With HSE06 ΔSCF on r2SCAN+rVV10 geometries, we obtain for a surface Zn atom (bonded to 4 O; 1.3 Å below the adsorbate-free surface's top heavy atom) beside the adsorbed product of the step O-Sn(OMe)3* + H2O → O-Sn(OH)(OMe)2* + MeOH (earlier: Sn(OMe)4 monomer binds at O-H and loses OMe as MeOH) on hydroxylated (0001) surface of wurtzite ZnO with 5.6 bridging OH groups per nm² (coverage 0.92 per nm²) (remark: its lab check passed, but had no case like this; the slab has an unscreened polarization field; the slab's own field lowers the top's lines by roughly 0.2 eV against the substrate's; its calibration, in a metal, may not carry over; the product may have lower forms) a BE(Zn 2p3/2) relative to E_vac of the surface prior to adsorption (single-line experimental calibration) of 1024.84 eV.